monoclinic SnZnGe₂O₆ (C2/c) (evaluated at temperature T = 300 K) was studied in r²SCAN, where its frequency below which phonons contribute 50% of κ_L in 100 nm grains equals 81 cm-1 and its frequency below which phonons contribute 90% of κ_L in 100 nm grains equals 352 cm-1.

Within r²SCAN, tetragonal MnCu₂SiS₄ (I4̄2m) (evaluated at temperature T = 600 K) is found to have a frequency below which phonons contribute 50% of κ_L of 36 cm-1 and a frequency below which phonons contribute 90% of κ_L of 73 cm-1.

orthorhombic GaScZnO₄ (Imma) was studied in r²SCAN, where its root-mean-square displacement of zinc atoms along a at 298 K equals 0.069 Å, its rms displacement of Zn along the b axis at 298 K equals 0.081 Å, its rms thermal displacement of Zn atoms parallel to c at 298 K equals 0.074 Å, its root-mean-square displacement of scandium atoms along a at 298 K equals 0.073 Å, its rms displacement of Sc along the b axis at 298 K equals 0.061 Å and its rms thermal displacement of Sc atoms parallel to c at 298 K equals 0.071 Å.

Within r2SCAN+rVV10, tetragonal AlHg₂AgTe₄ (I4̄2m) (evaluated at temperature T = 300 K) is found to have a frequency below which phonons contribute 50% of κ_L of 17 cm-1 and a frequency below which phonons contribute 90% of κ_L of 70 cm-1.